Na2BaCd2Sn2 (R-3m) was studied in DFT (r2SCAN), where its Ba-5d N(EF) per eV per Ba atom equals 0.28, its Cd-4d N(EF) per eV per Cd atom equals 0.004, its Sn-5s N(EF) per eV per Sn atom equals 0.001 and its Sn-5p N(EF) per eV per Sn atom equals 0.13. Within DFT (r2SCAN), ZnIn3 (R-3m) is found to have a Zn-3d N(EF) per eV per Zn atom of 0.008, an In-5s N(EF) per eV per In atom of 0.10 and an In-5p N(EF) per eV per In atom of 0.33. Within r²SCAN+rVV10, Rb6HgO2 (P-31m) is found to have a Hg-5d N(EF) per eV per Hg atom of 0.00 and an O-2p N(EF) per eV per O atom of 0.15. La6SbAs3S2 (C2/m) was studied in r²SCAN+rVV10, where its La-5d N(EF) per eV per La atom equals 0.48, its La-4f N(EF) per eV per La atom equals 0.075, its Sb-5s N(EF) per eV per Sb atom equals 0.002, its Sb-5p N(EF) per eV per Sb atom equals 0.10, its As-4s N(EF) per eV per As atom equals 0.001 and its As-4p N(EF) per eV per As atom equals 0.069. Rh3IrGe4 (Pm) was studied in DFT (r2SCAN), where its Rh-4d N(EF) per eV per Rh atom equals 0.51, its Ir-5d N(EF) per eV per Ir atom equals 0.60, its Ge-4s N(EF) per eV per Ge atom equals 0.053 and its Ge-4p N(EF) per eV per Ge atom equals 0.29. Ti4VS8 (C2/m) was studied in DFT (r2SCAN), where its Ti-3d N(EF) per eV per Ti atom equals 0.98, its V-3d N(EF) per eV per V atom equals 0.43 and its S-3p N(EF) per eV per S atom equals 0.086. Ti2Co2IrPtZn2 (P-4m2) was studied in DFT (r2SCAN), where its Ti-3d N(EF) per eV per Ti atom equals 0.48, its Co-3d N(EF) per eV per Co atom equals 0.25, its Ir-5d N(EF) per eV per Ir atom equals 0.27, its Pt-5d N(EF) per eV per Pt atom equals 0.11 and its Zn-3d N(EF) per eV per Zn atom equals 0.010. Within r²SCAN+U, K3CaCe2O6 (C2/m) is found to have a Ca-3d N(EF) per eV per Ca atom of 0.013, a Ce-5d N(EF) per eV per Ce atom of 0.008, a Ce-4f N(EF) per eV per Ce atom of 3.91 and an O-2p N(EF) per eV per O atom of 0.006. Within DFT (r2SCAN), Ti2ZnO (Cmcm) is found to have a Ti-3d N(EF) per eV per Ti atom of 0.86, a Zn-3d N(EF) per eV per Zn atom of 0.021 and an O-2p N(EF) per eV per O atom of 0.063. LaRuZn3 (P2_1/m) was studied in DFT (r2SCAN), where its La-5d N(EF) per eV per La atom equals 0.47, its La-4f N(EF) per eV per La atom equals 0.094, its Ru-4d N(EF) per eV per Ru atom equals 0.85 and its Zn-3d N(EF) per eV per Zn atom equals 0.009. La3IrSn (Pnma) was studied in DFT (r2SCAN), where its La-5d N(EF) per eV per La atom equals 0.75, its La-4f N(EF) per eV per La atom equals 0.070, its Ir-5d N(EF) per eV per Ir atom equals 0.12, its Sn-5s N(EF) per eV per Sn atom equals 0.018 and its Sn-5p N(EF) per eV per Sn atom equals 0.34. La2Cu15Zn2 (R-3m) was studied in DFT (r2SCAN), where its La-5d N(EF) per eV per La atom equals 1.48, its La-4f N(EF) per eV per La atom equals 0.085, its Cu-3d N(EF) per eV per Cu atom equals 0.13 and its Zn-3d N(EF) per eV per Zn atom equals 0.009. Within r²SCAN+rVV10, Ba2InSnTe5 (Cmc2_1) is found to have a Ba-5d N(EF) per eV per Ba atom of 0.080, an In-5s N(EF) per eV per In atom of 0.041, an In-5p N(EF) per eV per In atom of 0.055, a Sn-5s N(EF) per eV per Sn atom of 0.52, a Sn-5p N(EF) per eV per Sn atom of 0.13 and a Te-5s N(EF) per eV per Te atom of 0.005. Hf3Mn2Au (P4/mmm) was studied in DFT (r2SCAN), where its Hf-5d N(EF) per eV per Hf atom equals 0.82, its Mn-3d N(EF) per eV per Mn atom equals 1.20 and its Au-5d N(EF) per eV per Au atom equals 0.11. Within DFT (r2SCAN), Ca5Au3 (P63/mcm) is found to have a Ca-3d N(EF) per eV per Ca atom of 0.48 and an Au-5d N(EF) per eV per Au atom of 0.033. Fe2MnAl (P4/mmm) was studied in DFT (r2SCAN), where its Fe-3d N(EF) per eV per Fe atom equals 0.64, its Mn-3d N(EF) per eV per Mn atom equals 0.66 and its Al-3p N(EF) per eV per Al atom equals 0.20.